compound	symmetry	system	functional	remark	result
Ruddlesden-Popper Sr2TiO4	-	(001) film at +2% biaxial strain, space group Fmm2, the ideal Ruddlesden-Popper cell's axes a ≤ b, single domain at 0 K and fixed strain	DFT-PBEsol	the same calculation in r2SCAN+rVV10 missed its lab check; functionals disagree on whether it's polar; the cell is polar, so this may be a frozen ferroelectric's response	through-thickness large-signal dielectric constant κ for a ±1 MV/cm field swing 17.9; induced OOP polarization at a bias field of 1 MV/cm 1.50 μC/cm2; energy density ∫E dP on charging to 1 MV/cm along the surface normal 0.75 J/cm³
Zr(NMe2)4 adsorbed on Mo(110), with half a layer of O in threefold hollows (2×1)	-	molecularly adsorbed at 0.89 per nm²	r²SCAN+rVV10	partly dissociated, with a bond stretched by over 18%	Bader charge on the adsorbate (net, positive for electron loss) 0.28 e; change in work function on adsorption (ΔΦ) -1.57 eV
clean (111) facet of Cu	-	reaction HexSH → C6H13S* + H* (by S-H scission; HexSH = hexanethiol), 0.88 nm² supercell	r²SCAN+rVV10	-	QTAIM charge of the reacting S atom at the transition state -0.25 e; QTAIM charge of the reacting H atom at the transition state -0.04 e
AlTi	P4/mmm	indexed in the four-atom cell setting	PBEsol on rescaled r²SCAN geometries	not checked against measurements	bulk ballistic G/A along [001] (T = 300 K) 0.742 ×10¹⁵ S/m²
c-Si	-	interstitial Ni atom paired with a substitutional S atom, spin magnetic moments of 0 and 1 μB in charge states +2 and +1, respectively	HISS	such values missed their lab check	vertical luminescence energy for conduction-band electron capture, initial defect charge +2 0.61 eV; vertical optical ionization energy, electron to the conduction band, initial charge state +1 1.03 eV; photon energy of vertical emission on hole capture at charge +1, if radiative 0.39 eV; vertical photoionisation energy for hole release from charge state +2 0.81 eV
the aqueous cleavage of the Si-N bond of Si(NH2)2F-NHSiH3 (a cluster model of silicon nitride) by H3PO4	-	no further explicit waters, etchant at 1 mol/L, associative path	r²SCAN-D4/SMD//B3LYP-D4	this method missed its lab check; probably overstates the barrier, as another protonated group would leave first; ωB97M-V's Si-N barriers are far below those from measured etch rates	Δ‡G at 25 °C (greatest increase from the reactants or any preceding local minimum, counting those off the path) 53.4 kJ mol⁻¹; log10 of the per-bond transition state theory rate in s⁻¹ at 25 °C in 1 M etchant 3.4
Os2LaB2	Fddd	relaxed using the r2SCAN functional, a the shortest axis and c the longest	DFT-HSE06	-	specific Sharvin conductance, (111) plane 0.248 ×10¹⁵ S/m²
Ru adatom on bare TiC(100)	-	-	rev-vdW-DF2	the same calculation in r2SCAN+rVV10 missed its lab check on barriers	lowest-barrier direction's hop activation energy 0.465 eV